compound & symmetry & theory & result \\
\hline
AcCaAsH$_2$ & Cmcm, orthorhombic & DFT (r2SCAN) & volume 19.6 Å³/atom \\
Co$_3$Y$_2$Ge & P6$_3$/mmc, hexagonal & DFT (r2SCAN) & Curie temperature 608 K; mean field temperature 1260 K; Curie Weiss temperature 1260 K; magnon bandwidth 864 meV \\